HF₂⁻ attack on Si(GeH₃)(SiH₃)(OH)–H (molecular model of SiGe) in water with rupture of the Si–H bond, 3 further explicit waters, etchant at 1 mol/L, associative path; PBE0-D3(BJ)/SMD//B3LYP-D4 (remark: this method missed its lab check); Gibbs energy of the reactant complex relative to the separated reactants (25 °C) 18.0 kJ/mol; Gibbs energy of the first transition state relative to the separated reactants (Si-F forms, 25 °C) 52.9 kJ/mol; Gibbs energy of the intermediate relative to the separated reactants (adduct, 25 °C) 39.6 kJ/mol; Gibbs energy of the second transition state relative to the separated reactants (Si-H breaks and H transfer, 25 °C) 50.5 kJ/mol; Gibbs energy of the product complex relative to the separated reactants (25 °C) -53.6 kJ/mol
Cu adatom on Al-terminated θ-CuAl2(211), ideal cut, lowest-energy termination; r2SCAN meta-GGA (remark: not checked against measurements; a lower path may exist; this ideal face wouldn't be stable in equilibrium); Vineyard attempt frequency (along [-111]) 11 THz; magnitude of the saddle's imaginary frequency (along [-111]) 1.2 THz
baddeleyite (ZrO₂), carbon interstitial (Cᵢ), charge -1, spin 1/2, about C1 symmetry, nucleus: Zr with 7 O at 2.13 to 2.33 Å and 1 C at 2.19 Å, 2.19 Å from the atom with the most spin; HSE06 hybrid DFT (remark: this charge is never the stable one; the isotropic part is numerically unsure by about 3 MHz; the isotropic part lacks core polarization); isotropic ⁹¹Zr hyperfine coupling a -8.82 MHz
Rh(CH₂CHCH₂)(CO)₂ + Al(CH₃)₃ → Rh(CH₃)(CO)₂ + Al(CH₂CHCH₂)(CH₃)₂ (gas-phase ligand exchange); PBE0-D3(BJ)//ωB97X-D3(BJ) (remark: not checked against measurements); reaction enthalpy at 298 K 149.4 kJ/mol
the reaction SiCl3OC(CH3)(CHC(CH3)(O))* → SiCl2OC(CH3)(CHC(CH3)(O))* + Cl* on Si-terminated MnP-type RhSi(011) (axes b < a < c); harmonic transition-state theory on RPBE//rev-vdW-DF2 (remark: a lower, chelated state may have been missed); log10 of the forward rate constant in s⁻¹ (200 °C) 1.5; log10 of the forward rate constant in s⁻¹ (300 °C) 3.4; log10 of the forward rate constant in s⁻¹ (400 °C) 4.7
O vacancy with added NH near the interface of amorphous Al2O3 on bixbyite In2O3(001), 0.1 Å into the amorphous Al2O3 from interface 1; HISS (remark: one site in one model; includes a wider rearrangement of the stack; not checked against measurements); binding energy (positive if bound) relative to a free NH radical (charge +1 before and after) 3.04 eV; binding energy (positive if bound) relative to a free NH radical (charge 0 before and after) 4.26 eV; binding energy (positive if bound) relative to a free NH radical (Fermi level at the CBM of bixbyite In2O3) 4.26 eV
amorphous InGaZnO₄ surface with OH at an areal density of 6.9 nm⁻², C atom (bonded to H and 2 C, and to Ga of the surface) of intact adsorbed InCp, coverage 0.86 per nm²; r2SCAN+rVV10 (remark: one small patch, and a learned potential made the glass; the surface is metastable, as it has a lower form; partly dissociated, with a bond stretched by over 18%); bond length C-H 1.09 Å; shortest bond length C-C 1.43 Å; longest bond length C-C 1.45 Å; bond length C-Ga (to the surface) 2.22 Å; height above the adsorbate-free surface's top heavy atom -1.1 Å
Langmuir–Hinshelwood step AlH₃Br* + WBr₄* → WHBr₄* + AlH₂Br* on W(110); optB88-vdW//rev-vdW-DF2 (remark: the same calculation in rev-vdW-DF2 missed its lab check; the path may rise further; only an estimate, as no saddle converged; a reactant or product has no intact minimum); activation barrier from the separately adsorbed reactants 0.64 eV
decomposition of adsorbed CH₃C to adsorbed CH₃ and adsorbed atomic carbon on the Ir(211) surface; rev-vdW-DF2 (remark: not checked against measurements); reaction energy (each species adsorbed separately) 0.29 eV
the aqueous cleavage of the Si-C bond of Si(CH3)2(OH)-CH3 (a cluster model of a low-k organosilicate) by water, 3 further explicit waters, in pure water, dissociative path; PBE0-D3(BJ)/SMD//B3LYP-D4 (remark: this method missed its lab check; no saddle was found, so a constrained structure stands in for it); Gibbs energy of the second transition state relative to the separated reactants (Si-O forms and 3 H transfers, 25 °C) 118.6 kJ/mol
thermal ALD of ruthenium films on the (0001) surface of ruthenium by successive exposures to (η5-C5H5)Ru(CO)2(C2H5), O₂ and H₂, doses: 10 Pa for 2 s then 100 Pa for 10 s then 100 Pa for 10 s, with 5 s purges; a mean-field microkinetic model on r2SCAN+rVV10//rev-vdW-DF2 (worse than guessing on published processes) (remark: this model missed its lab check; the model has no sink for the precursor's carbon, so any that stays limits growth; no sign that the precursor is stable); highest temperature of the ALD window (scanned from 50 to 400 °C) 400 °C
Ge vacancy near the interface of SiO2 on relaxed Si0.75Ge0.25(001), 7.9 Å into the Si0.75Ge0.25 from interface 1, at a site bonded to 1 Ge + 3 Si; HSE06 hybrid DFT (remark: one site in one model; this method missed its lab check); isotropic Si-29 hyperfine coupling of the atom with the most spin (charge state -3) -451.5 MHz
t-ZrO₂:Zn (P42/nmc) with 3.12% Zn on the cation sublattice and 1.56% charge-compensating V_O on the O sublattice, clamped to the polar phase's (111) plane at -2% biaxial strain, in its own lowest orientation, one quasi-random Zr31ZnO63 cell; r2SCAN+rVV10 (remark: not checked against measurements); mean optical permittivity 5.04
monoclinic HfO2 (space group P21/c), interstitial Ag, net spin 0 μB at charge +3 and 1 μB at charge +2; DD-r2SCAN (remark: the host also self-traps holes; such barriers missed their lab check, and real ones can be far lower); classical capture barrier from the configuration-coordinate curves (hole capture at charge +2) 0.03 eV; Marcus capture barrier (hole capture at charge +2) 0.02 eV
nitrogen substituting for oxygen at the 180-degree domain wall on (100) in tetragonal PbTiO₃, with a and b clamped to SrTiO3, charge -1, defect at (0.5, 0.5, 0) of the non-polar parent's cell, one defect per 65 Å² of wall, wall moving held flat; HSE06 on r2SCAN+rVV10 geometries (remark: not checked against measurements; may not be converged with the cell's length); barrier for the same area of wall without the defect 0.402 eV
gaseous GaMe2(NHtBu), name: (tert-butylamido)dimethylgallium; ωB97M-V//ωB97X-D3(BJ); N 2p share of the orbital emptied by vertical ionization 76 %; C 2p share of the orbital emptied by vertical ionization 10 %; Ga 4p share of the orbital emptied by vertical ionization 7 %; root-mean-square radius of the orbital emptied by vertical ionization 1.5 Å
α-quartz SiO2 (space group P3221), Al on Si's site next to N on O's site, charge +1, spin 1/2, about C1 symmetry, nucleus: Si with 4 O at 1.58 to 1.73 Å, 2.84 Å from the atom with the most spin; HSE06 hybrid DFT; net spin on the atom (in its Voronoi cell) 0.004 electrons; net s spin on the atom (in its PAW sphere) -0.001 electrons; net p spin on the atom (in its PAW sphere) -0.002 electrons; net d spin on the atom (in its PAW sphere) 0.002 electrons
amorphous In-Ga-Zn oxide (In:Ga:Zn = 1:2:1), Ga atom (bonded to 4 O at 1.80 to 1.88 Å), defect-free, quenched sample 1; r2SCAN with semicore states (remark: such values missed their lab check; a learned potential made the glass); quadrupole coupling C_Q of ⁷¹Ga 20.5 MHz
amorphous 3:1:1 indium-gallium-zinc oxide, Ga atom (neighbours O at 1.81, 1.82, 1.87 and 1.87 Å; nearest metal In at 3.00 Å), defect-free, quenched sample 3; HSE06 ΔSCF on r2SCAN geometries (remark: not checked against measurements; a learned potential made the glass); core-level Ga 2p binding-energy shift (relative to its element's mean in the defect-free film) -0.07 eV
gas-phase reaction e + MoF₅ → MoF₄ + F⁺ + 2e; PBE0-D3(BJ)//ωB97X-D3(BJ) (remark: not checked against measurements); thermochemical threshold energy at 0 K 21.35 eV
OH-functionalized 4H-SiC(0001) with one group on each top-layer Si atom, reaction O-H* + Hf(NMe2)4 → O-Hf(NMe2)3* + HNMe2 (with further changes of bonds; Hf(NMe2)4 = tetrakis(dimethylamido)hafnium), 0.98 nm² cell; rev-vdW-DF2//r2SCAN+rVV10 (remark: not checked against measurements; includes a surface proton's move; on the hexagonally stacked one of this polytype's two terraces; other bonds change too); reaction energy (from the separated reactants to the adsorbed products) -1.11 eV; reaction energy (from the separated reactants to the separated products) -1.03 eV; desorption energy of the gaseous product 0.08 eV
N on O's site in a stack of amorphous Al₂O₃ between TiN(001) electrodes with 5.2 more O per nm², 1.9 Å from the electrode's outer plane at interface 1, at a site bonded to 2 Al + 1 Ti, 8.6×10¹³ per cm²; HSE06 hybrid DFT (remark: one site in one model; not checked against measurements); formation energy at the electrode's Fermi level (against N2 molecules and O2 molecules) 3.73 eV
isolated neutral O–Mn atom pair, lowest electronic state found, head-on collision, by centre-of-mass energy; scalar-relativistic CCSD(T) (remark: not checked against measurements); distance of closest approach (at 1 eV) 1.281 Å; distance of closest approach (at 3 eV) 1.232 Å; distance of closest approach (at 10 eV) 1.108 Å; distance of closest approach (at 30 eV) 0.934 Å; distance of closest approach (at 100 eV) 0.723 Å; distance of closest approach (at 300 eV) 0.551 Å
the gas-phase reaction Ti(NHtBu)4 → Ti(NHtBu)3 + NHtBu; a collision-limit estimate on ωB97M(2)//PBE0-D3(BJ) (remark: not checked against measurements); log10 of an upper bound on the high-pressure rate constant in s⁻¹ (200 °C) -17.6; log10 of an upper bound on the high-pressure rate constant in s⁻¹ (300 °C) -10.9; log10 of an upper bound on the high-pressure rate constant in s⁻¹ (400 °C) -6.2